Nb$_4$N$_3$ (space group I4/mmm), niobium-site manganese (Mn$_\text{Nb}$), most favorable crystallographically distinct site, rich conditions limited only by the pure elements or spontaneous vacancies, no other intermetallics or compounds included by optB86b-vdW on r2SCAN geometries (remark: not checked against measurements) → heat of solution of bulk manganese at the Nb-rich limit 1.82 eV, heat of solution of bulk manganese at the N-rich limit -0.19 eV
clean NiSi(010) surface (indexed in Pnma with b as the shortest axis), N atom (bonded to H, C and Si, and to Si of the surface) of intact adsorbed SiH2(NHtBu)2, adsorbed at an areal density of 0.44/nm² by PBEsol ΔSCF on r2SCAN+rVV10 geometries (remark: its lab check passed, but had no case like this; the thin slab distorts; the surface is metastable, as it has a lower form) → N 1s BE (vs. E$_F$, one-point calibration to experiment) 399.48 eV
bare Pd(111), Si atom (in SiH; bonded to H, and to 3 Pd of the surface) of reacted SiH2I2 (split into SiH (on Pd), H (on Pd) and 2 × I (on Pd)), coverage 0.95 per nm² by PBEsol ΔSCF on r2SCAN+rVV10 geometries (remark: not checked against measurements; other products may be lower) → work-function-corrected Si 2p3/2 BE shift (adsorbate-free surface Φ added) relative to Si coordinated by 2 H and 2 I in gas-phase SiH$_2$I$_2$ -2.99 eV
C (space group Fd$\bar{3}$m), substitutional niobium (Nb$_\text{C}$), charge -1, spin 1, about Td symmetry, nucleus: C with 4 C at 1.53 to 1.55 Å, 4.38 Å from the atom with the most spin, mean of 12 alike by DFT-HSE06 → A(¹³C) principal value (smallest in magnitude) 1.86 MHz, principal ¹³C hyperfine coupling constant of intermediate magnitude 1.90 MHz, A(¹³C) principal value (largest in magnitude) 2.54 MHz, core-polarization contribution to the ¹³C isotropic hyperfine coupling constant 0.05 MHz
TaN (space group P$\bar{6}$m2), decohesion between adjacent (01$\bar{1}$2) planes, WC-type, cleaved between atomic layers 0.42 Å apart to give N- and Ta-terminated surfaces by r2SCAN+rVV10 on r2SCAN geometries (remark: not checked against measurements; r2SCAN probably overstates the clean faces' magnetism) → relaxed cleavage energy (sum over both faces, 1×1 cell) 7.40 J/m^2, rigid decohesion energy (sum over both surfaces, no relaxation) 9.56 J/m^2, maximum traction under rigid separation (estimated at the r2SCAN peak-traction opening) 74.2 GPa
reaction Ru(CH2CHCHCH2)(PhEt)* → Ru(CH2CHCHCH2)* + PhEt* on Ru(0001) precovered with 10.1 H per nm², 1.59 nm² cell, PhEt: ethylbenzene by harmonic transition-state theory on RPBE//rev-vdW-DF2 (remark: the search may have missed a lower arrangement of the layer; may be too fast, as any rise to the separated fragments isn't counted) → log10 of the probability of reaction per impinging gas molecule at 300 °C, provided the layer does not block it -5.6
Cu thermal ALD process [CuI]3/Si$_2$H$_6$ on Cu(111), doses: 10 Pa for 2 s then 100 Pa for 10 s, with 5 s purges by a mean-field microkinetic model on r2SCAN+rVV10//rev-vdW-DF2 (worse than guessing on published processes) (remark: this model missed its lab check; growth may be false or begin too cold, as the functionals may put it too far downhill; no growth of Cu, with solid Si favoured) → net Cu gain per ALD cycle at a substrate temperature of 100 °C 0.00 atoms/nm²
Si-I, carbon interstitial paired with substitutional gold (C$_\text{i}$–Au$_\text{Si}$), total magnetic moment 1 μB for q = 0 and 0 μB for q = -1 by HISS (remark: the spin is unsure; the same atoms are lower as another defect; may be a broken-symmetry spin state; other motions may carry the capture; such barriers missed their lab check, and real ones can be far lower) → Marcus-theory energy barrier to hole capture, initial charge -1 0.82 eV
Ge (space group Fd$\bar{3}$m), ordered substitutional alloy with O occupying 1/16 of the Ge sites, neutral orthorhombic Imm2 Ge$_{15}$O under [11$\bar{2}$] shear loading on (111), otherwise stress-free by RPBE (remark: the cell distorts with no load, and only one orientation of that was followed) → true shear stress τ at γ = 1.4% 0.38 GPa, true shear stress τ at γ = 3.5% 0.92 GPa, true shear stress τ at γ = 7% 1.72 GPa, true shear stress τ at γ = 10.5% 2.39 GPa, true shear stress τ at γ = 14% 2.90 GPa, true shear stress τ at γ = 17.5% 3.28 GPa
uncovered (110) face of tungsten, Ru atom (in C8H10O2Ru; bonded to 6 C, and to 2 W of the surface) of the adsorbed product of the step Ru(dmbd)(CO)3 → Ru(dmbd)(CO)2* + CO* (dmbd = 2,3-dimethylbutadiene), adsorbed at an areal density of 0.88/nm² by r2SCAN ΔSCF on r2SCAN+rVV10 geometries (remark: its lab check passed, but had no case like this; its calibration, in a metal, may not carry over; the product may have lower forms; less sure for a transition metal in a compound) → Ru 3d5/2 BE (vs. E$_F$, one-point calibration to experiment) 280.33 eV
the reactant complex of the gas-phase ligand exchange Al(CH3)2Cl + Si(CH3)3(N(CH3)2) → Al(N(CH3)2)(CH3)2 + SiCl(CH3)3, singlet by ωB97X-D3(BJ) → molar entropy at 298 K and 1 bar referenced to the isolated reactants -217.4 J/(mol K), Hirshfeld group charge Q of the atoms originating from the first reactant -0.32 e
pristine (0001) facet of β-phase Si$_3$N$_4$, Si atom (in C2H8NSi; bonded to 2 H and N, and to N of the surface) of reacted SiH3(NMe2) (split into C2H8NSi (on N and Si) and H (on Si)), adsorbed at an areal density of 0.67/nm² by PBEsol ΔSCF on r2SCAN+rVV10 geometries (remark: its lab check passed, but had no case like this; the surface is metastable, as it has a lower form; other products may be lower) → E$_B$(Si 2p3/2) (adsorbate-free surface E$_{vac}$ = 0, calibrated to one experimental line) 107.35 eV, Si 2p3/2 chemical shift referenced to the substrate's own Si 2p3/2 line 0.62 eV
wurtzite ZnO (space group P6$_3$mc), zinc-site magnesium paired with zinc-site copper (Mg$_\text{Zn}$–Cu$_\text{Zn}$), charge 0, spin 1/2, about C1 symmetry, nucleus: Zn with 4 O at 1.96 to 1.99 Å, 3.17 Å from the atom with the most spin by r2SCAN on HSE06 geometries → zinc-67 nuclear quadrupole coupling constant (NQCC) 5.17 MHz, net unpaired spin inside the atomic Voronoi polyhedron 0.002 electrons
4H-SiC (space group P6$_3$mc), silicon-site scandium paired with carbon-site oxygen (Sc$_\text{Si}$–O$_\text{C}$), 4H polytype, charge 0, spin 1/2, on the hexagonal site of C and the quasi-cubic site of Si, about C1 symmetry, nucleus: Si with 4 C at 1.87 to 1.89 Å, 2.92 Å from the atom with the most spin by DFT-HSE06 → net unpaired spin inside the atomic Voronoi polyhedron 0.029 electrons, atomic s spin population ρ$_s$ (PAW sphere) 0.005 electrons, l = 1 component of the spin population in the atom's PAW sphere 0.008 electrons, d-orbital spin population in the atom's PAW sphere 0.006 electrons
α-cristobalite SiO$_2$(101) with a single-silanol density of 4.9 nm⁻², reaction Ta-O-H* + TiCl4 → Ta-O-TiCl3* + HCl (next cycle's ligand exchange; following O-H* + TaCl5 → O-TaCl4* + HCl and then O-TaCl4* + H2O → O-TaCl3(OH)* + HCl and then O-TaCl3(OH)* + H2O → O-TaCl2(OH)2* + HCl and then O-TaCl2(OH)2* + H2O → O-TaCl(OH)3* + HCl and then O-TaCl(OH)3* + H2O → O-Ta(OH)4* + HCl; the grafted Ta is bonded to one O and one OH of the surface), simulation cell of area 1.63 nm² by r2SCAN+rVV10 (remark: this method missed its lab check on barriers) → reaction barrier with respect to the adsorbed initial state 0.91 eV, TS energy relative to isolated reactants -0.53 eV, E$_a$,rev (from adsorbed products) 0.24 eV
periclase (MgO), aluminum interstitial (Al$_\text{i}$), charge state +1, free-carrier scattering neglected, defect concentration 1 × 10²⁰ cm⁻³ by PBEsol (partly with r2SCAN force constants) + T-matrix and Boltzmann transport (remark: the same calculation in r2SCAN missed its lab check on dopants that give free carriers; the defect's scattering is probably a little low) → mean phonon relaxation rate due to defect scattering at 2 THz 13 ns⁻¹, mean phonon relaxation rate due to defect scattering at 3 THz 100 ns⁻¹, mean phonon relaxation rate due to defect scattering at 4 THz 430 ns⁻¹, mean phonon relaxation rate due to defect scattering at 6 THz 300 ns⁻¹, mean phonon relaxation rate due to defect scattering at 8 THz 290 ns⁻¹, mean phonon relaxation rate due to defect scattering at 12 THz 320 ns⁻¹